formula	symmetry	case	theory	remark	result
gas-phase reaction Al(C2H5)2(EtCp) → Al(C2H5)(EtCp) + C2H5	-	-	ωB97M(2)//PBE0-D3(BJ)	not checked against measurements	molar enthalpy of reaction at 298 K 306.6 kJ/mol
HfO2:Sc (Pca2₁, 6.25% cation-site substitution, 1.56% of O sites vacant for charge balance)	-	(111) thin film under +2% biaxial strain, one quasirandom Hf30Sc2O63 supercell	LDA	not checked against measurements	⟨ε^S⟩, static relative permittivity 23.5; κ along the surface normal of the film (static, fixed strain) 22.1; ε∞ (mean) 5.11; static dielectric tensor component ε11 at fixed strain, with 1 along the long axis a 20.2; strain-clamped static dielectric constant εbb 25.3; εc at fixed strain (static, polar axis) 25.0
electron-impact cracking of GeCl2I2 gas to GeClI2⁺ + Cl + 2e⁻	-	-	CCSD(T)//ωB97X-D3(BJ)	not checked against measurements	minimum energy thermochemically required for the reaction at 0 K 11.39 eV
amorphous HfO2 with 6.7 OH per nm²	-	tetrakis(ethylmethylamido)hafnium adsorbed on a full inhibitor layer of acetylacetone (enol) (bound by Hacac + OH* → C5H7O2* + H2O; 3.3 per nm²), 1.19 nm² cell	transition-state theory on ωB97M-V//r²SCAN+rVV10	not checked against measurements; crowded by its periodic images; one patch of a glass that a learned potential made; with estimated vibrations	common logarithm of k_des in s⁻¹ for the molecularly adsorbed species leaving intact at 150 °C 11.4
the reaction CH3CH2C(O)CHCHCHCH* + O* → CH3CHC(O)CHCHCHCH* + OH* on Ni(111)	-	-	optB88-vdW//rev-vdW-DF2	not checked against measurements; close to its periodic image, so may depend on the cell's size	ΔE of reaction with adsorbates at infinite separation 0.07 eV
Ta	Im-3m	interstitial Ni	PBEsol on r²SCAN geometries	not checked against measurements	heat of solution of Ni from bulk nickel 2.69 eV
(111)-oriented TiN with O on every N site of the next growth layer and H attached to one of every three such O atoms	-	C atom (in C5H14AlO; bonded to 3 H and Al; one of 2 alike) of reacted AlMe2(OiPr) (turned into C5H14AlO (with H from the slab, on O)), coverage 1.08 × 10¹⁴ cm⁻²	r²SCAN ΔSCF on r²SCAN+rVV10 geometries	not checked against measurements; an idealized termination; other products may be lower; the hole is probably overscreened in this small cell	C 1s binding energy shift relative to C bonded to 3 H and Al in gas-phase dimethylaluminum isopropoxide, after adding the work function of the adsorbate-free surface -1.63 eV; final-state (screening) part of the C 1s shift (relative to C bonded to 3 H and Al in gaseous AlMe2(OiPr), after adding the adsorbate-free surface's work function) -1.27 eV
polar Pca2₁ ZrO2 with cation-site fractions of 3.12% Lu and 3.12% Nb	-	fully relaxed, single Zr30LuNbO64 SQS	r²SCAN+rVV10	not checked against measurements	calculated VBM–CBM gap (counting any defect levels) 3.55 eV
gaseous Cu(OH)	-	name: hydroxocopper	ωB97M-V//ωB97X-D3(BJ)	-	Cu 4s AO contribution to the excess-electron MO (optimized anion) 70 %; O 2p AO contribution to the excess-electron MO (optimized anion) 9 %; Cu 3d AO contribution to the excess-electron MO (optimized anion) 5 %; weight of the relaxed anion's excess-electron orbital outside the span of the occupied free-atom shells 15 %; r_rms (added-electron orbital, anion at its optimized geometry) 2.3 Å
gallium nitride	-	point defect Ru_i, overall spin moment 0 μB when the defect charge is +2, 1 μB when it is +1	HISS	one charge is never the lowest (negative U)	mass-weighted structural difference ΔQ = (Σ mi ΔR_i²)^½ between charge states +2 and +1 2.47 amu^½ Å; largest atomic displacement between the +2 and +1 charge states 0.19 Å
α-alumina	-	point defect Mo_Al, charge q = 0, 2S = 3, n_def = 1×10²⁰ cm⁻³, direction-averaged	PBEsol (partly with r²SCAN force constants) + T-matrix and Boltzmann transport	the same calculation in r2SCAN missed its lab check; leaves out scattering by the defect's spin or reorientation	lattice thermal conductivity κL at 300 K in the mass-only approximation for defect scattering 29.5 W/m·K; lattice thermal conductivity at 300 K with defect scattering from force-constant changes only 33.3 W/m·K
third transition state in the aqueous cleavage of the Si-N bond of Si(NHSiH3)(NH2)2-NHSiH3 (a cluster model of silicon nitride) by HF with H3O⁺	-	3 further explicit waters, etchant at 1 mol/L, its parts already together, associative path; at this point: H transfer	B3LYP-D4/C-PCM	-	silicon–nitrogen separation along the bond to the leaving group 1.819 Å; modulus of the imaginary frequency ωi 474 cm⁻¹
monoclinic IGZO	P2/m	point defect N_O, Ga and Zn ordered in rows, charge 0, spin 1/2, on the O site with 2 Ga and 2 Zn at a mean 2.03 Å, about Cs symmetry, nucleus: Zn with 1 N at 1.98 Å and 3 O at 1.98 to 2.00 Å, 1.98 Å from the atom with the most spin	DD-PBE0 on HSE06 geometries	-	quadrupole coupling constant of ⁶⁷Zn -12.4 MHz; integrated spin magnetization in the atom's Voronoi volume 0.004 electrons
solid Ta2(OiPr)8(OMe)2	-	molecular crystal in the P-1 structure, primitive cell of 1 formula unit	PBE0-D4//rev-vdW-DF2	the same calculation in rev-vdW-DF2 missed its lab check on differences between like compounds; melting and decomposition are ignored; this method overstates metal-organics' vapor pressures, on average over tenfold; a very soft mode may overstate the entropy and pressure	decimal logarithm of the saturated vapour pressure in Pa at 25 °C -1.5; decimal logarithm of the saturated vapour pressure in Pa at 100 °C 2.9; decimal logarithm of the saturated vapour pressure in Pa at 150 °C 4.9; decimal logarithm of the saturated vapour pressure in Pa at 200 °C 6.5; temperature giving 1 Torr saturation vapor pressure over the solid 358 K
isolated neutral Xe–Ba diatomic system	-	state: lowest found, energy reference: free atoms	scalar-relativistic LDA	not checked against measurements	interaction energy at a separation of 2.4 Å 3.573 eV; interaction energy at a separation of 2.6 Å 1.763 eV; interaction energy at a separation of 2.8 Å 0.847 eV; interaction energy at a separation of 3 Å 0.398 eV; interaction energy at a separation of 3.25 Å 0.149 eV; interaction energy at a separation of 3.5 Å 0.043 eV
CsCl-type IrAl(110) / N-terminated rock-salt TaN(111) (7 atomic planes) / CsCl-type IrAl(110) junction	-	bottom-up layer order, 8:12:8 surface meshes in the common cell, largest strain 3.2%, in-plane misorientation of close-packed rows 7° between layers 1 and 2 and 7° between layers 2 and 3	r²SCAN + Landauer transport	this method missed its lab check on sharp joins of pure metals; an idealized interface; a layer is distorted or partly rebuilt; a lower structure may exist	specific resistance (resistance × area) 17.7 fΩ m²; mean electron reflectivity 83.9 %; ballistic Landauer conductance per unit area 0.04731 ×10¹⁵ S/m²
amorphous 1:1:4 indium-gallium-zinc oxide	-	O atom (bonded to 4 Zn; 2.48 Å from the defect) at an O vacancy (charge +2; the missing O was bonded to 1 In and 3 Zn; nearest metals Zn at 1.9 Å, Zn at 2.1 Å, In at 2.2 Å, Zn at 2.5 Å and Zn at 3.6 Å)	HSE06 on r²SCAN geometries	such values missed their lab check; a learned potential made the glass	¹⁷O quadrupolar coupling constant C_Q 1.93 MHz
Si(100)-(2×1), with one OH and one H on each dimer, and every OH on the same side of the row	-	etch step (*Si)2(*SiH)Si(OH) + HCl(g) → (*Si)2(*SiH)SiCl + H2O(g) (HCl replacing OH), 1.18 nm² cell	RPBE//r²SCAN+rVV10	not checked against measurements	adsorption energy before reaction (negative if bound) -0.15 eV; reaction energy from the separated reactants to the separated products -0.20 eV; reaction energy from the separated reactants to the adsorbed products, before desorption -0.17 eV; energy to desorb the gaseous product -0.02 eV
clean Ge(001)-(2×1)	-	reaction As (adatom) + Ge (top layer) → As (top layer) + Ge (adatom) (an adatom's exchange into the top layer), in-plane supercell area 2.56 nm²	transition-state theory on r²SCAN+rVV10	not checked against measurements	log10[k(300 °C)/s⁻¹] 3.9; log10[k(400 °C)/s⁻¹] 5.2; log10[k(500 °C)/s⁻¹] 6.2
an interstitial N2 molecule in amorphous In-Ga-Zn oxide (In:Ga:Zn = 1:2:1)	-	at a site beside a void where it rests at charge 0 as an N2 molecule, with N bonded to In at 2.53 Å, and N bonded to In at 2.50 Å, Fermi level at the conduction band minimum, against N2 gas	HSE06	a learned potential made the glass; not checked against measurements; without dispersion; one site in one model	ΔEf (charge 0) 0.96 eV
cubic BAs	F-43m	Sn on B's site, charge +1, atom: B with 4 As at 2.05 to 2.08 Å, 3.5 Å from the defect	HSE06 ΔSCF on r²SCAN geometries	such values missed their lab check, which had only other elements	B 1s core-level binding energy shift from the defect-free crystal 0.47 eV
aqueous species Au(S2O3)(H2O)⁻	-	linear, singlet, ligand bound by 1 S; ligand, in any protonation state: thiosulfate	ωB97M-V/SMD//B3LYP-D4 with 12 explicit outer waters	-	total intrinsic atomic orbital (IAO) charge on the outer waters -0.19 e
gas-phase dissociative ionization e⁻ + SiMe2(NMe2) → SiMe(NMe2) + CH3⁺ + 2 e⁻	-	-	PBE0-D3(BJ)//ωB97X-D3(BJ)	not checked against measurements	minimum energy thermochemically required for the reaction at 0 K 12.16 eV
elementary step COOH* → CO2* + H* on O-covered Mo(110) with 10.7 preadsorbed O atoms per nm²	-	slab cell with a surface area of 1.12 nm²	harmonic transition-state theory on rev-vdW-DF2	this method missed its lab check on clean surfaces' barriers; the layer has a lower arrangement that the search missed; the barrier may be far too high, as the path may not begin at the reactant's lowest pose; the layer rearranges into a higher form than its reference, and a lower one may exist	log10(kf/s⁻¹) at 200 °C -3.3; log10(kf/s⁻¹) at 300 °C -0.5; log10(kf/s⁻¹) at 400 °C 1.5
bare Cu(111) slab	-	reaction [C8H20NSi]* + HfCp(NMe2)3 → NMe2* + [C8H20NSi]Hf(C5H5)(NMe2)2* (HfCp(NMe2)3 = (cyclopentadienyl)tris(dimethylamido)hafnium) at a full inhibitor layer of butyl(dimethylamino)dimethylsilane (bound by SiMe2(nBu)(NMe2) → SiC8H20N* + ½ H2; 1.3 per nm²), 1.48 nm² supercell, gas pressure 10 Pa	transition-state theory on optB88-vdW//r²SCAN+rVV10	not checked against measurements; a structure isn't fully relaxed; from a constrained structure, not a true saddle; with estimated vibrations	log10 k_fwd (k_fwd in s⁻¹, adsorbed reactant) at 250 °C -13.3
acetylacetone (enol) adsorbed on amorphous Si2N2O with 1.7 NH2, 3.4 OH and 3.4 NH per nm²	-	coverage 0.85 per nm², intact	r²SCAN+rVV10	one small patch, and a learned potential made the glass; the surface is metastable, as it has a lower form	shortest H-bond distance r(H···O), surface-donated 1.85 Å; largest O-H bond length change, adsorbed minus free molecule -0.011 Å; largest C-O bond length change, adsorbed minus free molecule 0.010 Å
atomic H adsorbed on α-cristobalite SiO2(101) with 2.4 OSiMe3 and 2.4 OH per nm²	-	coverage 0.61 per nm², reacted: CH4 (with CH3 from the surface, unbound)	rev-vdW-DF2//r²SCAN+rVV10	not checked against measurements; one of several forms of this termination; other products may be lower	reactive adsorption energy from the gas (negative if exothermic) -1.28 eV
indium phosphide	-	point defect Li_In, q = -2, n_def = 1 × 10²⁰ cm⁻³, no scattering by free carriers	PBEsol (partly with r²SCAN force constants) + T-matrix and Boltzmann transport	the same calculation in r2SCAN missed its lab check on dopants that give free carriers; the defect's scattering is probably a little low; the change in the bonds probably reaches beyond the atoms calculated	lattice thermal conductivity at 300 K with defect scattering from force-constant changes only 20.0 W/m·K
single Cu adatom on Ru(0001) with 0.25 ML Ti substituted into the top layer	-	-	PBEsol	the same calculation in r2SCAN+rVV10 missed its lab check on metal adatoms; the added element's arrangement is assumed	adsorption energy referenced to the isolated gas-phase atom (negative if bound) -3.828 eV
gas-phase abstraction Mo(N(CH3)2)4 + OH → Mo(CH3NCH2)(N(CH3)2)3 + H2O	-	-	ωB97M-V//ωB97X-D3(BJ)	this method missed its lab check on transition metals' reaction enthalpies	enthalpy change from reactants to products at 298 K -189.3 kJ/mol; reaction Gibbs energy ΔrG at 100 °C and 1 bar -194.5 kJ/mol; reaction Gibbs energy ΔrG at 200 °C and 1 bar -196.4 kJ/mol; reaction Gibbs energy ΔrG at 300 °C and 1 bar -198.3 kJ/mol; reaction Gibbs energy ΔrG at 400 °C and 1 bar -200.3 kJ/mol
cubic Sc2O3	Ia-3	N on O's site, in its lowest form at each charge	HSE06	not checked against measurements	trap level Et − Ev (1-/0) 2.19 eV; dε(0/-1)/dP, referenced to the VBM 5 meV/GPa; d[EC − ε(0/-1)]/dP 3 meV/GPa
isolated neutral Ba–Lu diatomic system	-	lowest-energy state found, ratio of the interatomic potential to the unscreened nuclear repulsion	scalar-relativistic r²SCAN	not checked against measurements	V(r)/[Z₁Z₂e²/(4πε₀r)] at a separation of 2.6 Å -1.23e-05; V(r)/[Z₁Z₂e²/(4πε₀r)] at a separation of 2.8 Å -3.48e-05